DFT results

| crystal | space group | case | method | remark | result |
|---|---|---|---|---|---|
| Mn₂Pt₉Sn intermetallic | P4/mmm | vanadium atom occupying a manganese lattice site, 1 in every 4 substituted | PBEsol+DMFT | - | largest persistent d-electron local moment in the paramagnet 4.031 μB; maximum instantaneous local moment of a d shell 4.121 μB |
| YZr₁₁ intermetallic | P6/mmm | point defect Dy_Y, 1 in every 4 substituted | DFT-r2SCAN | doubtful | substitution energy E_sub 0.1 eV |